Q: What does r²SCAN give for nickeline (NiAs) (space group P63/mmc)?
A: The mass density is 7.85 g/cc and the total density of states (TDOS) at E_F is 0.465 per eV per atom.
When it is measured, the density is 7.78 g/cm³ (nickeline, specific gravity).

Task: estimate the r²SCAN+U+rVV10 result for W₂Y₂O₇ (space group C2/m).
Answer: mass density 8.05 g/cc and energy above the lowest-energy combination of other phases 44 meV atom⁻¹

Q: What does r²SCAN give for Li2Cu2ZrSe4 (space group I-42m)?
A: The mass density is 4.43 g/cc, the energy above the lowest-energy combination of other phases is 85 meV atom⁻¹ and the energy of cohesion is 3.97 eV/atom.

Q: What does r²SCAN give for Li2ZrS3 (space group C2/m)?
A: The mass density is 3.09 g/cc, the energy above the lowest-energy combination of other phases is -49 meV atom⁻¹ and the energy of cohesion is 4.68 eV/atom.

Q: What does r²SCAN give for RhTc₃ (space group P6₃/mmc)?
A: The mass density is 11.73 g/cc, the energy above the lowest-energy combination of other phases is -77 meV atom⁻¹, the energy of cohesion is 6.22 eV/atom and the total density of states (TDOS) at E_F is 0.88 per eV per atom.

Q: What does r²SCAN give for Cu4ZnAl (space group P3m1)?
A: The mass density is 7.84 g/cc, the energy above the lowest-energy combination of other phases is 24 meV atom⁻¹, the energy of cohesion is 3.59 eV/atom and the total density of states (TDOS) at E_F is 0.26 per eV per atom.

Q: What does r²SCAN give for CaGa (space group Cmcm)?
A: The mass density is 3.55 g/cc, the energy above the lowest-energy combination of other phases is -3 meV atom⁻¹, the energy of cohesion is 3.01 eV/atom and the total density of states (TDOS) at E_F is 0.45 per eV per atom.

Q: What does r²SCAN+U give for Mn₃Co₂O₈ (space group Pmn2₁)?
A: The mass density is 5.18 g/cc and the energy above the lowest-energy combination of other phases is -9 meV atom⁻¹.
Experiment gives it a density of 5.13 g/cm³ (orthorhombic).

Task: estimate the r²SCAN+rVV10 result for ZnNaAs (space group P4/nmm).
Answer: mass density 4.55 g/cc, energy above the lowest-energy combination of other phases -105 meV atom⁻¹ and energy of cohesion 2.49 eV/atom

Task: estimate the r²SCAN result for Y5Ge3 (space group P63/mcm).
Answer: mass density 5.46 g/cc, energy above the lowest-energy combination of other phases -41 meV atom⁻¹, energy of cohesion 4.96 eV/atom and total density of states (TDOS) at E_F 0.49 per eV per atom
In experiments on it, the density is 5.4 g/cm³ (hexagonal).

Q: What does r²SCAN+U give for Cu2OF2 (space group Fddd)?
A: The mass density is 4.14 g/cc and the energy above the lowest-energy combination of other phases is 70 meV atom⁻¹.

Q: What does r²SCAN+U+rVV10 give for Ni₂Te₃O₈ (space group C2/c)?
A: The mass density is 5.77 g/cc and the energy above the lowest-energy combination of other phases is -17 meV atom⁻¹.

Q: What does r²SCAN give for Ti₆ZnN₄ (space group P6₃/mmc)?
A: The mass density is 5.34 g/cc, the energy of cohesion is 5.95 eV/atom and the total density of states (TDOS) at E_F is 0.676 per eV per atom.

Task: estimate the r²SCAN result for Co₈Mn₃Si₅ (space group Pm3̄m).
Answer: mass density 7.46 g/cc, energy above the lowest-energy combination of other phases 5 meV atom⁻¹, energy of cohesion 4.91 eV/atom and total density of states (TDOS) at E_F 0.19 per eV per atom

Q: What does r²SCAN give for V₄SrO₉ (space group P4/n)?
A: The mass density is 3.89 g/cc, the energy above the lowest-energy combination of other phases is 30 meV atom⁻¹ and the energy of cohesion is 6.07 eV/atom.

Q: What does r²SCAN+rVV10 give for InCdAgS₃ (space group Cm)?
A: The mass density is 4.86 g/cc, the energy above the lowest-energy combination of other phases is 20 meV atom⁻¹ and the energy of cohesion is 3.34 eV/atom.

Q: What does r²SCAN give for Ni₄ThDy (space group F4̄3m)?
A: The mass density is 11.28 g/cc, the energy above the lowest-energy combination of other phases is 53 meV atom⁻¹ and the total density of states (TDOS) at E_F is 0.67 per eV per atom.

Q: What does r²SCAN give for Sc5Ni2Bi (space group I4/mcm)?
A: The mass density is 5.53 g/cc, the energy above the lowest-energy combination of other phases is 18 meV atom⁻¹, the energy of cohesion is 4.44 eV/atom and the total density of states (TDOS) at E_F is 0.88 per eV per atom.

Q: What does r²SCAN give for Al₁₆Pd₇Zr₆ (space group Fm3̄m)?
A: The mass density is 6.05 g/cc, the energy above the lowest-energy combination of other phases is -25 meV atom⁻¹, the energy of cohesion is 4.95 eV/atom and the total density of states (TDOS) at E_F is 0.26 per eV per atom.

Q: What does r²SCAN give for Ga₃PtY₂ (space group Cm)?
A: The mass density is 8.11 g/cc, the energy above the lowest-energy combination of other phases is 26 meV atom⁻¹, the energy of cohesion is 4.70 eV/atom and the total density of states (TDOS) at E_F is 0.38 per eV per atom.

Task: estimate the r²SCAN result for ZnCo₂Ce (space group P6₃/mmc).
Answer: mass density 8.50 g/cc, energy above the lowest-energy combination of other phases 102 meV atom⁻¹, energy of cohesion 3.85 eV/atom and total density of states (TDOS) at E_F 1.07 per eV per atom

Q: What does r²SCAN give for AlCd₂AgSe₄ (space group I4̄2m)?
A: The mass density is 5.25 g/cc, the energy above the lowest-energy combination of other phases is -1 meV atom⁻¹ and the energy of cohesion is 3.09 eV/atom.

Task: estimate the r²SCAN result for Ba3Sc2F12 (space group P4/mbm).
Answer: mass density 4.83 g/cc, energy above the lowest-energy combination of other phases -47 meV atom⁻¹ and energy of cohesion 5.73 eV/atom

Task: estimate the r²SCAN+U result for Fe₂NiO₄ (space group P4₁22).
Answer: mass density 5.34 g/cc and energy above the lowest-energy combination of other phases -32 meV atom⁻¹
When Fe2NiO4 (inverse spinel, Fd-3m) is measured, the density is 5.368 g/cm³.